Simulation summary

[HSEsol] anatase TiO2 (space group I41/amd), (100) surface, 3.8 Å film: IP = 8.57 eV [expt.: TiO2 (anatase, I41/amd): ionisation energy 7.3 eV (valence band maximum relative to vacuum)]
[GGA-PBEsol] (001) orthorhombic MgSn2O5 surface (space group Cmcm), 5.1 Å thick film: mean nearest-neighbour (NN) spacing = 1.958 angstrom, geometric slab thickness excluding atomic radii = 3.613 angstrom, shortest nearest-neighbor distance = 1.876 angstrom
[GGA-PBE] tetragonal RuAl2 (space group I4/mmm): cell volume per atom = 14.1 Å^3/atom
[LDA] ZrP (space group Fm-3m), neutral Zr vacancy, 32-atom cell, P-rich (remark: doubtful: it includes the strain energy of another functional's geometry): formation energy = 0.67 eV